{"compound": "RhPdAs", "system": "(100) slab, ~8 Å thick, indexed on the ordered crystal's axes, outermost Rh replaced by Co", "method": "DFT (PBEsol)", "mean nearest-neighbour distance [Å]": 2.367, "geometric thickness (center to center of the outermost atoms) [Å]": 5.925, "separation between a replacement atom and the closest atom in the rest of the thin film [Å]": 2.290}
{"compound": "Y2CrFe", "space_group": "No. 160", "system": "vanadium-for-Cr substitution, 1/7 substitution", "method": "DFT-LDA", "density of states N(E) averaged over approximately EF ± 0.4 eV [states/eV per atom]": 1.235}
{"compound": "Ta2ReMn", "space_group": "No. 51", "method": "r2SCAN meta-GGA", "Debye characteristic temperature from elastic data [K]": 397.8}
{"compound": "LaIr2B2C", "space_group": "No. 139", "system": "(100) facet, 9.6 Å thick", "method": "HSE06 hybrid DFT", "vacuum work function [eV]": 4.04}
{"compound": "Sc3Rh", "space_group": "Pnma", "system": "(100) surface, 9.8 Å film", "method": "r2SCAN meta-GGA", "density of states N(E) averaged over approximately EF ± 0.2 eV [states/eV per atom]": 1.457}
{"compound": "In2Ga3AlSb6", "space_group": "P-4m2", "system": "Ge substituting for Sb (site 1 of 3), 1 in 12", "method": "r2SCAN meta-GGA", "substitutional energy [eV]": 0.92}
{"compound": "HfPt6Cu", "space_group": "No. 123", "system": "neutral Cu vacancy, 32 atoms per supercell", "method": "DFT (PBEsol)", "density of states N(E) averaged over approximately EF ± 0.4 eV [states/eV per atom]": 0.789}
{"compound": "C11b Cr2Al", "space_group": "No. 139", "system": "Mo-for-Cr substitution, 25% Mo substitution", "method": "MS0", "density of states N(E) averaged over approximately EF ± 0.4 eV [states/eV per atom]": 0.628}
{"compound": "NbIr2Cu", "space_group": "I4/mmm", "system": "(100) surface, 7.9 Å film", "method": "vdW-DF3-opt1", "remark": "doubtful: it includes the strain energy of another functional's geometry", "surface formation energy [J m⁻²]": 3.02}
{"compound": "NiCo3B2", "space_group": "No. 42", "method": "PBEsol+DMFT", "largest lasting magnetic moment of any d shell in the paramagnetic regime [μB]": 0.464, "maximum equal-time d-shell moment [μB]": 1.491, "m*/m_band": 1.741}
{"compound": "RhCo5Ni2", "space_group": "No. 59", "system": "neutral Co-on-Ni antisite defect, vs. pure elements, 32 atoms/cell", "method": "DFT-LDA", "remark": "doubtful: it includes the strain energy of another functional's geometry", "energy of formation [eV]": 0.05}
{"compound": "Co3Pt3Ni2", "space_group": "Immm", "method": "DFT (PBEsol)", "bulk modulus K [GPa]": 246}
{"compound": "BaSr2Sc2O6", "space_group": "No. 139", "system": "(101) facet, 8.0 Å thick", "method": "HSE06 hybrid DFT", "electron affinity [eV]": 1.22}
{"compound": "K2NiO2", "system": "(110) slab, roughly 11 angstroms thick", "method": "rev-vdW-DF2+U", "maximum spin magnetic moment on a single atom [μB]": 1.501}
{"compound": "Y3PTe2", "system": "(10-10) slab, ~11 Å thick, indexed on the ordered crystal's axes, outermost Te replaced by Se", "method": "DFT (PBEsol)", "density of states N(E) averaged over approximately EF ± 0.2 eV [states/eV per atom]": 0.592}
{"compound": "Sn6GeSi5", "space_group": "No. 156", "system": "neutral F at an interstitial site, vs. pure elements, 36 atoms/cell", "method": "SevenNet-0 (machine-learned potential)", "energy of formation [eV]": -2.38}